Computed values

Formula, Space group, Functional, Result
RbRhAs, P4/nmm, r2SCAN+rVV10, states at the Fermi level 0.55 per eV per atom
InRuF6, R-3, hybrid DFT (HSE06), sizes of the largest moments within atomic spheres (Ru) 0.67 μB